DFT results

Task: estimate the PET-OMat-S (machine-learned potential) result for WMoN2 [Pmma, No. 51].
Answer: frequency of the lowest Γ-point optical mode (negative values denote imaginary frequencies) -79.14 cm^-1

Task: estimate the PBE+D3(BJ) result for TaS2 [P-3m1, No. 164] (on the lattice of HfS2).
Answer: elastic stiffness c13 -0.70 GPa, elastic stiffness c33 25.45 GPa, elastic stiffness c44 15.03 GPa and VRH Poisson's ratio 0.088

Q: What does LAK give for ZrHfCN [Cm] (+3% biaxial strain in the (010) plane)?
A: The average DOS within approximately ±0.2 eV of the Fermi level is 0.243 states/eV per atom.

Q: What does GW (G0W0@LDA) give for GeSiO4 [Cmmm, No. 65]?
A: The theoretical energy gap is 5.50 eV.

Q: What does PBE give for TiPt3Si4 [Pm, No. 6] (+3% biaxial strain in the (001) plane)?
A: The maximum distance from Pt to its first-shell neighbors is 3.028 Å and the relative change in the (001) interplanar spacing is -3.067 %.

Task: estimate the LDA result for Mo2SSeTe2 [P-6m2] (P-6m2 order with 14% unlike pairs).
Answer: average volume per atom 20.7 A^3/atom

Q: What does r2SCAN give for HgPb2Sn [Cm] (at 4.5 GPa)?
A: The average volume per atom is 26.4 A^3/atom.

Q: What does r2SCAN+D3(BJ) give for Al2NP [P3m1, No. 156]?
A: The ΔEf is -0.65 eV/atom.

Q: What does LDA give for 1T-PtS2?
A: The theoretical energy gap is 0.49 eV.
In experiments on it, the band gap is 0.95 eV.

Task: estimate the PET-MAD-S 1.6 (machine-learned potential) result for Sb4Te2Se [R-3m] (remark: doubtful: it relaxed to a cell whose proportions differ from the given one's by over 8%; without LO-TO splitting).
Answer: top zone-centre optical mode 180 cm^-1

Task: estimate the LDA result for K2ZnZrO4 [F-43m, No. 216].
Answer: average volume per atom 21.1 A^3/atom

Q: What does PBEsol give for MgHgSe2 [P3m1, No. 156] (remark: doubtful)?
A: The frequency of the lowest Γ-point optical mode (negative values denote imaginary frequencies) is 35.20 cm^-1.

Task: estimate the r2SCAN result for Cs2SnBr4Cl2 [I4/mmm, No. 139].
Answer: average volume per atom 35.2 A^3/atom

Q: What does PET-OMAD-S (machine-learned potential) give for GeCP2H5I3 [Amm2, No. 38] (remark: doubtful: it relaxed to a cell whose proportions differ from the given one's by over 8%; without LO-TO splitting)?
A: The top zone-centre optical mode is 3058 cm^-1.

Q: What does PBE give for FeSi [P63/mmc, No. 194]?
A: The net magnetic moment μ is 0.76 μ_B/atom.
In experiments on FeSi (phase not stated), the saturation moment per atom is 0.1 μB (5 K, disordered alloy, per Fe atom, magnetisation measurements).

Task: estimate the r2SCAN result for ZrHfO4 [R-3m, No. 166] (remark: doubtful: it includes the strain energy of another functional's geometry).
Answer: ΔEf -3.80 eV/atom

Q: What does HSE06@PBE give for KBMo2O8 [P-3m1, No. 164] (at 1.5 GPa)?
A: The theoretical energy gap is 5.14 eV.

Task: estimate the Stillinger-Weber (force field) result for Hg2Cd2S3Se [P3m1] (-1.5% biaxial strain in the (11-20) plane, other dimensions held).
Answer: ΔE vs. the undeformed cell 5.268 meV per atom and average in-plane normal stress (+ tensile, − compressive) -2.261 GPa

Task: estimate the LDA+SOC result for Ni3Zn3Ge2 [Pmm2, No. 25] (+3.38% shear strain between [001] and [010]).
Answer: average DOS within approximately ±0.2 eV of the Fermi level 0.369 states/eV per atom, ΔE vs. the undeformed cell 2.253 meV per atom and stress in shear 1.749 GPa

Task: estimate the PBE result for SnGe7 [Cm, No. 8] (at 1 GPa).
Answer: length of lattice vector a 13.70 Å, unit-cell edge length b 4.131 Å, unit-cell parameter c 7.169 Å, mass per unit volume 5.213 g/cm^3, mean nearest-neighbour distance 2.499 Å and shortest Sn–X distance (X in the first shell) 2.609 Å

Q: What does rev-vdW-DF2 give for NbTe [P-3m1, No. 164]?
A: The average volume per atom is 23.4 A^3/atom.

Q: What does LDA give for PtCuSn2 [P-3m1, No. 164]?
A: The average volume per atom is 18.6 A^3/atom.

Task: estimate the PBE+U result for Mg2EuYNi8 [R3m, No. 160].
Answer: average volume per atom 14.5 A^3/atom

Q: What does PBEsol give for half-Heusler NbCoSb (+1.6% biaxial strain in the (001) plane) (remark: without LO-TO splitting)?
A: The top zone-centre optical mode is 223 cm^-1.